First-principles data

We ran TM on Nb2Mo3Si10 in Fmmm, no. 69 (remark: doubtful: it includes the strain energy of another functional's geometry) and found that its enthalpy of formation is -0.7 eV atom⁻¹.
We ran DFT (r2SCAN) on TaIrRhZn in I-4m2 and found that its enthalpy of formation is -0.7 eV atom⁻¹.
When Sc9ZrIn2 in P4/mmm is calculated with revTPSS (remark: doubtful: it includes the strain energy of another functional's geometry), the enthalpy of formation is -0.2 eV atom⁻¹.
When Mg4Ag3Ge in R-3m is calculated with DFT (PBEsol), the enthalpy of formation is -0.2 eV atom⁻¹.
When Fe5PtPdNi3 in P4mm, no. 99 is calculated with PET-OMat-S (machine-learned potential), the enthalpy of formation is -0.1 eV atom⁻¹.
We ran DFT (r2SCAN) on AgCuF6 in R-3, no. 148 and found that its enthalpy of formation is -1.4 eV atom⁻¹.
When HfTeSe4 in P2/m, no. 10 is calculated with rVV10, the enthalpy of formation is -0.6 eV atom⁻¹.
We ran PET-OMat-S (machine-learned potential) on Co3Rh2NiAl6 in Immm, no. 71 and found that its enthalpy of formation is -0.7 eV atom⁻¹.